PBEsol run on H–Si(100)(2×1) with one Si–H bond per dimer atom, band of the bend of SiH bonded to three Si (2 modes per cell) at the reacting site after the step Si-H* + HfBr4 → Si-HfBr3* + HBr, cell covering 1.2 square nanometres (remark: not checked against measurements; the product may have lower forms) finished: infrared band strength per cell for out-of-plane polarisation = 0.3 km/mol
PBEsol run on α-cristobalite SiO2(101) surface with 4.9 single silanol groups per nm², band of the Si-O stretch of OH bonded to Si (mixed with the motion of the slab's own bonds; bend of OH bonded to Si; one mode per cell) at the reacting site before the step O-HfCl3* + N2H4 → O-HfCl2(NHNH2)* + HCl (earlier: HfCl4 binds at O-H and loses Cl as HCl), cell covering 1.6 square nanometres (remark: not checked against measurements) finished: infrared band strength per cell for out-of-plane polarisation = 2.7 km/mol
PBEsol run on NH2/NH-terminated β-Si3N4(0001) (6.0 NH2 nm⁻², 6.0 NH nm⁻²), band of the Si-I stretch of I bonded to Si (mixed with the skeletal bend at SiH2 bonded to I and N; one mode per cell) at the reacting site after the step N-H* + SiH2I2 → N-SiH2I* + HI, cell covering 1.5 square nanometres (remark: not checked against measurements; the product may have lower forms; less sure, as it couples to atoms that were held) finished: infrared band strength per cell for out-of-plane polarisation = 7.6 km/mol
rev-vdW-DF2 run on (OH + H)/Ge(100)-(2×1) with one pair on every dimer and all pairs oriented alike along the row, band of the twist of CH2 bonded to C and N (mixed with the wag of CH2 bonded to C and N; the higher in wavenumber of 2 such; one mode per cell) at the reacting site after the step O-H* + Hf(NEtMe)4 → O-Hf(NEtMe)3* + HNEtMe, cell covering 1.3 square nanometres (remark: not checked against measurements; the product may have lower forms) finished: infrared band strength per cell for out-of-plane polarisation = 7.2 km/mol
PBEsol run on hydroxylated monoclinic HfO2(-111) slab carrying 2.3 bridging and 2.3 terminal OH groups per square nanometer, band of the O-H stretch of hydrogen-bonded OH bonded to two Hf (one mode per cell) at the reacting site before the step O-H* + O-HfCl3* → (O)2HfCl2* + HCl (earlier: HfCl4 binds at O-H and loses Cl as HCl), cell covering 1.3 square nanometres (remark: not checked against measurements) finished: infrared band strength per cell for out-of-plane polarisation = 34 km/mol
HSE06-D3(BJ) run on (10-10) surface of AlN with one NH2 group bonded to each outermost aluminum and one hydrogen atom to each outermost nitrogen, band of the antisymmetric N-H stretch of weakly hydrogen-bonded NH2 bonded to Al (3 modes per cell) at the reacting site after the step N-H* + HfCl4 → N-HfCl3* + HCl, cell covering 0.9 square nanometres (remark: not checked against measurements; the product may have lower forms) finished: infrared band strength per cell for out-of-plane polarisation = 1.2 km/mol